DFT results

According to r2SCAN+rVV10, an unsupported 6-cation-layer (010) slab cleaved from ferroelectric o-Hf$_{0.5}$Zr$_{0.5}$O$_2$ (Pca21) (pristine surfaces, applied biaxial strain +1.5%, c-axis polarization, Hf and Zr occupying alternate cation planes) (remark: not checked against measurements; it may have no barrier to the lower form; only metastable) has a cation interlayer distance d_1,2, counted from the surface and averaged over the two sides of the slab of 2.222 Å, a cation interlayer distance d_2,3, counted from the surface and averaged over the two sides of the slab of 2.679 Å and a cation interlayer distance d_3,4, counted from the surface and averaged over the two sides of the slab of 2.292 Å. At the r2SCAN+rVV10 level, a free-standing (111) film of 8 cation layers cut from polar orthorhombic (Pca21) HfO2 (polar axis c, with 1 × (F⁻ added on the positive face and O replaced by F on the negative face) per 45 Å² cell) (remark: not checked against measurements) shows a d_1,2 (cation layers numbered from the P+ surface) of 2.942 Å, a d_2,3 (cation layers numbered from the P+ surface) of 2.937 Å, a d_3,4 (cation layers numbered from the P+ surface) of 2.939 Å, a d_4,5 (cation layers numbered from the P+ surface) of 2.939 Å, a d_5,6 (cation layers numbered from the P+ surface) of 2.939 Å and a d_6,7 (cation layers numbered from the P+ surface) of 2.944 Å. At the r2SCAN+rVV10 level, a free-standing (101) slab of tetragonal (P42/nmc) ZrO$_2$ with 2 cation layers (indices based on a 3.6 × 3.6 × 5.2 Å unit cell, bare surfaces) (remark: not checked against measurements) shows a cation interlayer distance d_1,2, counted from the surface and averaged over the two sides of the slab of 2.850 Å.